First-principles data

We ran HISS on ordered NbSnS₃.₅Se₀.₅ (No. 156) and found that its mean density of states in a window of roughly ±0.4 eV centred on EF is 0.273 states/eV per atom.

We ran rVV10 on an Al dopant on a Zn site (AlZn) in Mg₅AgZn₂ (No. 69) (1/8 substitution) and found that its mean density of states in a window of roughly ±0.4 eV centred on EF is 0.343 states/eV per atom.

We ran r²SCAN+D3(BJ) on Sn substituting for Te in 1T-HfTe2 (P-3m1) (1 in 18) and found that its mean density of states in a window of roughly ±0.4 eV centred on EF is 0.304 states/eV per atom.

When a neutral Mg monovacancy (VMg) in MgPd₄In₃ (No. 139) (32-atom host supercell) is calculated with r2SCAN meta-GGA, the mean density of states in a window of roughly ±0.4 eV centred on EF is 0.357 states/eV per atom.

We ran DFT (PBEsol) on Mg6Ir (Cmcm) and found that its mean density of states in a window of roughly ±0.4 eV centred on EF is 0.456 states/eV per atom.

When Cl substituting for B (6-fold site) in Ru2B3 (P63/mmc) (1 in 24) is calculated with r²SCAN+SOC, the mean density of states in a window of roughly ±0.4 eV centred on EF is 0.338 states/eV per atom.

We ran DFT-LDA on a Pb dopant on a Ge site (PbGe) (site 2 of 2) in ordered La₄Si₀.₅Ge₂.₅ (No. 82) (1/10 substitution) and found that its mean density of states in a window of roughly ±0.4 eV centred on EF is 0.592 states/eV per atom.

When a Ni dopant on a Zn site (NiZn) in Y₄Au₃Zn (No. 123) (1/4 substitution) is calculated with r2SCAN meta-GGA, the mean density of states in a window of roughly ±0.4 eV centred on EF is 0.581 states/eV per atom.

We ran HSE06 hybrid DFT on TiCu₂Al (No. 194) and found that its mean density of states in a window of roughly ±0.4 eV centred on EF is 0.322 states/eV per atom.

When YZnGa₅ (No. 123) is calculated with DFT-LDA, the mean density of states in a window of roughly ±0.4 eV centred on EF is 0.348 states/eV per atom.

When the neutral He interstitial (Heᵢ) in Ti₃NbPt₁₂ (No. 123) (32-atom host supercell) is calculated with r2SCAN meta-GGA, the mean density of states in a window of roughly ±0.4 eV centred on EF is 0.815 states/eV per atom.

We ran HSEsol on Ca₃TaO₆ (No. 148) and found that its mean density of states in a window of roughly ±0.4 eV centred on EF is 0.690 states/eV per atom.